the aqueous equilibrium [Ga(H2O)6]³⁺ + HO2⁻ ⇌ [Ga(HO2)(H2O)5]²⁺ + H2O, ligand, in any protonation state: peroxide; ωB97M-V/SMD//B3LYP-D4 with no outer waters (remark: this method missed its lab check; the method's mean absolute error on like measurements is 8.1 log units); log K for binding at 25 °C: 20.5; ΔrG° at 25 °C: -117.2 kJ/mol
one N atom replacing one O atom in a-InGaZnO4, at an O site originally bonded to Ga at 1.88 Å, Zn at 2.06 Å, Ga at 2.15 Å, In at 2.18 Å; HISS (remark: a learned potential made the glass; not checked against measurements, and a related check on crystals missed; a single hole may be bound too weakly; one site in one model; may include the glass's own relaxation); (0/-) CTL below the CBM: 1.32 eV; (0/-) CTL above the VBM: 1.94 eV